DFT results

When VHfO4 (P-4m2, #115) (at a pressure of 3 GPa) is calculated with vdW-DF-C09, the net magnetization is 0.17 μB per atom.

When VCaBaO4 (I4mm, #107) (-1.5% isotropic strain within the (100) plane) is calculated with DFT-PBE, the net magnetization is 0.12 μB per atom.

We ran DFT-PBE on CrWNb2N4 (Fmm2, #42) and found that its net magnetization is 0.18 μB per atom.

We ran DFT-HSE06 on iron orthotantalate (C2/m, #12) and found that its net magnetization is 0.83 μB per atom.

We ran DFT-PBE on Co4InTl (P-6m2) (at 4 GPa) and found that its net magnetization is 0.68 μB per atom.

We ran PBE+U on Sr3Ni2O6 (R-3c) and found that its net magnetization is 0.18 μB per atom.

When manganese monotelluride (P63/mmc, #194) is calculated with DFT-PBEsol (remark: not the ground state), the net magnetization is 1.85 μB per atom.

When BiV3Sc2O9 (Cmc21, #36) is calculated with PBE+U, the net magnetization is 0.00 μB per atom.

We ran DFT-r2SCAN on MnCdCuF6 (P-31c, #163) and found that its net magnetization is 0.44 μB per atom.

When SnOsMn (P63/mmc, #194) is calculated with DFT-PBEsol (remark: doubtful), the net magnetization is 0.99 μB per atom.

We ran PBE+U on FeCs3O3 (P21/c, #14) and found that its net magnetization is 0.00 μB per atom.

We ran PBEsol+U on spinel manganese gallium oxide and found that its net magnetization is 0.00 μB per atom.